First-principles data

GGA-PBEsol gives Ta on the C site in 4H-SiC (space group P6_3mc) (4H polytype, Ta displaced from the quasi-cubic C site into a vacancy-interstitial-like configuration, q = +3) (remark: from a small supercell, whose images affect the defect strongly) a Ta–Si distance for the 3rd nearest Si atom among the neighbors of Ta and of its initial site of 2.36 Å, a longitudinal spring constant between tantalum and its 3rd nearest silicon atom among the neighbors of its relaxed and initial positions of 16.8 eV/Å², a d(Ta–Si) for the 4th closest Si atom among the neighbours of Ta and of its initial site of 3.10 Å and a longitudinal spring constant between tantalum and its 4th nearest silicon atom among the neighbors of its relaxed and initial positions of 0.4 eV/Å².